Simulation summary

an NbOI2-type monolayer of NbOClBr (Cl above, Br below), relaxed from a polar start by r²SCAN (remark: the same calculation in r2SCAN+rVV10 missed its lab check) → polar displacement of the metals along the metal-oxygen chain axis 0.131 Å